Simulation summary

According to r2SCAN meta-GGA, hexagonal ZnV4C2As (P-6m2) has an electric field gradient (EFG) Vzz at arsenic nuclei of -10.3 ×10²¹ V/m², an As-site field-gradient asymmetry parameter of 0.00, an As quadrupolar coupling magnitude of 77.3 MHz and a position of the highest-frequency peak in the arsenic NQR spectrum of 38.7 MHz.
According to r2SCAN+rVV10, rhombohedral BiCO3 (R-3m) has a ratio of bulk to shear moduli (K/G) of 2.38, a speed of sound (longitudinal) of 3.77 km/s, a transverse wave speed cT of 1.96 km/s, an average acoustic velocity of 2.19 km/s, a ΘD of 276 K and a minimum lattice thermal conductivity of 0.76 W/(m·K).